Calculated properties

In3AlGaP5 (C2221); LDA (remark: doubtful: it includes the strain energy of another functional's geometry); excess enthalpy over a mechanical mixture of I-4m2 In3Ga2P5 and I-4m2 In3Al2P5: 0.903 meV per atom